crystal	space group	theory	result
PrAg2Si2	I4/mmm	r2SCAN	Pr 5d PDOS per atom integrated over occupied states 2.3; E_F-referenced center of mass of the occupied Pr 5d partial DOS -2.63 eV; Ag 4d PDOS per atom integrated over occupied states 9.7; E_F-referenced center of mass of the occupied Ag 4d partial DOS -5.62 eV; Si 3p PDOS per atom integrated over occupied states 3.2; E_F-referenced center of mass of the occupied Si 3p partial DOS -3.34 eV
La5Ag2Si2	Cmce	r2SCAN	La 5d PDOS per atom integrated over occupied states 2.2; E_F-referenced center of mass of the occupied La 5d partial DOS -1.53 eV; La 4f PDOS per atom integrated over occupied states 0.1; E_F-referenced center of mass of the occupied La 4f partial DOS -1.35 eV; Ag 4d PDOS per atom integrated over occupied states 9.7; E_F-referenced center of mass of the occupied Ag 4d partial DOS -5.09 eV
La5Mg4Al	P4/mmm	r2SCAN	La 5d PDOS per atom integrated over occupied states 2.6; E_F-referenced center of mass of the occupied La 5d partial DOS -1.21 eV; La 4f PDOS per atom integrated over occupied states 0.1; E_F-referenced center of mass of the occupied La 4f partial DOS -0.71 eV; Al 3p PDOS per atom integrated over occupied states 2.0; E_F-referenced center of mass of the occupied Al 3p partial DOS -1.48 eV
Rh2Zn	Cm	r2SCAN	Rh 4d PDOS per atom integrated over occupied states 8.4; E_F-referenced center of mass of the occupied Rh 4d partial DOS -2.71 eV; Zn 3d PDOS per atom integrated over occupied states 10; E_F-referenced center of mass of the occupied Zn 3d partial DOS -7.21 eV
C13H13ClCuN2O3	P-1	r2SCAN+rVV10	C 2p PDOS per atom integrated over occupied states 2.7; occupied C 2p band centre relative to the VBM -5.26 eV; O 2p PDOS per atom integrated over occupied states 4.7; occupied O 2p band centre relative to the VBM -3.74 eV; Cl 3p PDOS per atom integrated over occupied states 5.7; occupied Cl 3p band centre relative to the VBM -1.91 eV
BaLa2Te3	P-3m1	r2SCAN+rVV10	Ba 5p PDOS per atom integrated over occupied states 6.0; E_F-referenced center of mass of the occupied Ba 5p partial DOS -14.71 eV; La 5d PDOS per atom integrated over occupied states 2.2; La 4f PDOS per atom integrated over occupied states 0.2; E_F-referenced center of mass of the occupied La 4f partial DOS -2.19 eV; Te 5s PDOS per atom integrated over occupied states 1.7
Pt2PoSe3	C2/m	r2SCAN+rVV10	Pt 5d PDOS per atom integrated over occupied states 8.5; E_F-referenced center of mass of the occupied Pt 5d partial DOS -4.23 eV; Po 6p PDOS per atom integrated over occupied states 3.9; E_F-referenced center of mass of the occupied Po 6p partial DOS -3.51 eV; Se 4p PDOS per atom integrated over occupied states 4.3; E_F-referenced center of mass of the occupied Se 4p partial DOS -3.67 eV
Y2Pd3CuGe4	P-4m2	r2SCAN	Ge 4s PDOS per atom integrated over occupied states 1.4; E_F-referenced center of mass of the occupied Ge 4s partial DOS -9.00 eV; Ge 4p PDOS per atom integrated over occupied states 3.0; E_F-referenced center of mass of the occupied Ge 4p partial DOS -3.41 eV
C5H2S4	P212121	r2SCAN+rVV10	C 2p PDOS per atom integrated over occupied states 3.1; H 1s PDOS per atom integrated over occupied states 0.6; occupied H 1s band centre relative to the VBM -7.18 eV; S 3p PDOS per atom integrated over occupied states 3.9; occupied S 3p band centre relative to the VBM -3.65 eV
Pd6PtAu5	Cmmm	r2SCAN	Pd 4d PDOS per atom integrated over occupied states 9.4; E_F-referenced center of mass of the occupied Pd 4d partial DOS -2.14 eV; Pt 5d PDOS per atom integrated over occupied states 9.1; E_F-referenced center of mass of the occupied Pt 5d partial DOS -2.54 eV; Au 5d PDOS per atom integrated over occupied states 9.7; E_F-referenced center of mass of the occupied Au 5d partial DOS -3.99 eV
Rb3ThF7	Cm	r2SCAN	F 2p PDOS per atom integrated over occupied states 5.6; occupied F 2p band centre relative to the VBM -0.72 eV
PtSbP	P21/c	r2SCAN	P 3p PDOS per atom integrated over occupied states 3.6; E_F-referenced center of mass of the occupied P 3p partial DOS -4.30 eV
Ca2Ir2ZnAl3	Cm	r2SCAN	Ir 5d PDOS per atom integrated over occupied states 8.5; E_F-referenced center of mass of the occupied Ir 5d partial DOS -2.73 eV; Zn 3d PDOS per atom integrated over occupied states 10; E_F-referenced center of mass of the occupied Zn 3d partial DOS -7.23 eV; Al 3p PDOS per atom integrated over occupied states 2.4; E_F-referenced center of mass of the occupied Al 3p partial DOS -3.01 eV
Rb2Zr3OF12	R-3m	r2SCAN	Rb 4p PDOS per atom integrated over occupied states 6.0; occupied Rb 4p band centre relative to the VBM -6.70 eV; Zr 4d PDOS per atom integrated over occupied states 1.5; occupied Zr 4d band centre relative to the VBM -3.12 eV; O 2p PDOS per atom integrated over occupied states 4.9; occupied O 2p band centre relative to the VBM -0.89 eV
C16H15CdClN2O2S	P-1	r2SCAN+rVV10	Cl 3p PDOS per atom integrated over occupied states 5.7; occupied Cl 3p band centre relative to the VBM -2.49 eV
PuPt5	F-43m	r2SCAN	Pu 6d PDOS per atom integrated over occupied states 2.8; E_F-referenced center of mass of the occupied Pu 6d partial DOS -3.28 eV; Pu 5f PDOS per atom integrated over occupied states 5.1; E_F-referenced center of mass of the occupied Pu 5f partial DOS -1.38 eV; Pt 5d PDOS per atom integrated over occupied states 8.9; E_F-referenced center of mass of the occupied Pt 5d partial DOS -3.01 eV
Cs3MoCl6	P-31c	r2SCAN+U+rVV10	Cs 5p PDOS per atom integrated over occupied states 6.0; occupied Cs 5p band centre relative to the VBM -6.81 eV; Mo 4d PDOS per atom integrated over occupied states 4.5; occupied Mo 4d band centre relative to the VBM -2.28 eV; Cl 3p PDOS per atom integrated over occupied states 5.6; occupied Cl 3p band centre relative to the VBM -1.83 eV
RbAg5F8	C2/m	r2SCAN	Rb 4p PDOS per atom integrated over occupied states 6.0; E_F-referenced center of mass of the occupied Rb 4p partial DOS -9.17 eV; Ag 4d PDOS per atom integrated over occupied states 9.7; E_F-referenced center of mass of the occupied Ag 4d partial DOS -2.16 eV; F 2p PDOS per atom integrated over occupied states 5.7; E_F-referenced center of mass of the occupied F 2p partial DOS -3.82 eV
Ag2HgICl3	Cm	r2SCAN+rVV10	Ag 4d PDOS per atom integrated over occupied states 9.9; occupied Ag 4d band centre relative to the VBM -2.38 eV; Hg 5d PDOS per atom integrated over occupied states 9.9; occupied Hg 5d band centre relative to the VBM -6.51 eV; I 5p PDOS per atom integrated over occupied states 5.3; occupied I 5p band centre relative to the VBM -2.31 eV
Cu2PtGa	Pmmn	r2SCAN	Ga 4p PDOS per atom integrated over occupied states 2.5; E_F-referenced center of mass of the occupied Ga 4p partial DOS -4.43 eV
C15H17NO3	P21	r2SCAN+rVV10	C 2p PDOS per atom integrated over occupied states 2.8; occupied C 2p band centre relative to the VBM -4.15 eV; H 1s PDOS per atom integrated over occupied states 0.7; occupied H 1s band centre relative to the VBM -4.77 eV; O 2p PDOS per atom integrated over occupied states 4.5; occupied O 2p band centre relative to the VBM -3.21 eV
Hf6NiAs2	P-62m	r2SCAN	As 4p PDOS per atom integrated over occupied states 3.7; E_F-referenced center of mass of the occupied As 4p partial DOS -4.18 eV
Au2GaAl	P21/c	r2SCAN	Al 3p PDOS per atom integrated over occupied states 2.2; E_F-referenced center of mass of the occupied Al 3p partial DOS -4.40 eV
ZnSnP2O7	P-1	r2SCAN	P 3p PDOS per atom integrated over occupied states 1.1; occupied P 3p band centre relative to the VBM -6.50 eV; O 2p PDOS per atom integrated over occupied states 5.1; occupied O 2p band centre relative to the VBM -4.19 eV
La4CoRh	C2/m	r2SCAN	La 5d PDOS per atom integrated over occupied states 2.2; E_F-referenced center of mass of the occupied La 5d partial DOS -1.63 eV; La 4f PDOS per atom integrated over occupied states 0.2; E_F-referenced center of mass of the occupied La 4f partial DOS -1.69 eV; Co 3d PDOS per atom integrated over occupied states 8.0; E_F-referenced center of mass of the occupied Co 3d partial DOS -1.59 eV
FeGeAsO	Pmc21	r2SCAN	Fe 3d PDOS per atom integrated over occupied states 6.2; E_F-referenced center of mass of the occupied Fe 3d partial DOS -4.14 eV; Ge 4s PDOS per atom integrated over occupied states 1.6; E_F-referenced center of mass of the occupied Ge 4s partial DOS -6.80 eV; Ge 4p PDOS per atom integrated over occupied states 1.9; E_F-referenced center of mass of the occupied Ge 4p partial DOS -3.32 eV
Li2SrUF8	I-4	r2SCAN+U	U 6d PDOS per atom integrated over occupied states 1.1; occupied U 6d band centre relative to the VBM -5.57 eV; U 5f PDOS per atom integrated over occupied states 2.5; occupied U 5f band centre relative to the VBM -1.09 eV; F 2p PDOS per atom integrated over occupied states 5.6; occupied F 2p band centre relative to the VBM -4.49 eV
K3Hg3(SO3)2Br5	Pnma	r2SCAN	K 3p PDOS per atom integrated over occupied states 6.0; occupied K 3p band centre relative to the VBM -12.16 eV; Hg 5d PDOS per atom integrated over occupied states 9.9; occupied Hg 5d band centre relative to the VBM -5.97 eV; S 3p PDOS per atom integrated over occupied states 1.9; occupied S 3p band centre relative to the VBM -6.67 eV
Sr2Pt3AlGe4	P-4m2	r2SCAN	Ge 4p PDOS per atom integrated over occupied states 3.0; E_F-referenced center of mass of the occupied Ge 4p partial DOS -3.49 eV
Ni2SnAs	Pmmn	r2SCAN	Ni 3d PDOS per atom integrated over occupied states 8.9; E_F-referenced center of mass of the occupied Ni 3d partial DOS -2.29 eV; Sn 5s PDOS per atom integrated over occupied states 1.5; E_F-referenced center of mass of the occupied Sn 5s partial DOS -7.74 eV; Sn 5p PDOS per atom integrated over occupied states 2.7; E_F-referenced center of mass of the occupied Sn 5p partial DOS -3.73 eV
Ti5Au2C3	R-3m	r2SCAN	Ti 3d PDOS per atom integrated over occupied states 2.8; E_F-referenced center of mass of the occupied Ti 3d partial DOS -2.56 eV; Au 5d PDOS per atom integrated over occupied states 9.6; E_F-referenced center of mass of the occupied Au 5d partial DOS -4.74 eV; C 2p PDOS per atom integrated over occupied states 3.4; E_F-referenced center of mass of the occupied C 2p partial DOS -3.38 eV
Pd8Ge2Te	C2/m	r2SCAN	Pd 4d PDOS per atom integrated over occupied states 9.3; E_F-referenced center of mass of the occupied Pd 4d partial DOS -2.98 eV; Ge 4s PDOS per atom integrated over occupied states 1.4; E_F-referenced center of mass of the occupied Ge 4s partial DOS -9.64 eV; Ge 4p PDOS per atom integrated over occupied states 2.7; E_F-referenced center of mass of the occupied Ge 4p partial DOS -4.41 eV